First-principles data

formula & symmetry & system & method & remark & core-level V 2p binding-energy shift (relative to vanadium (V, which isn't a vacancy) on Si's site at charge +1) [eV] \\
\hline
4H-SiC & No. 186 & complex of a substitutional P impurity at the C site and a substitutional vanadium impurity at the Si site, 4H polytype, charge +2, on the C site with 4 Si at 1.89 Å and the Si site with 4 C at 1.88 to 1.89 Å, atom: V with 4 C at 1.90 to 2.31 Å, 1 P at 2.34 Å and 3 Si at 2.62 to 2.63 Å, part of the defect & HSE06 ΔSCF on r²SCAN geometries & such values missed their lab check, which had only other elements & 0.10 \\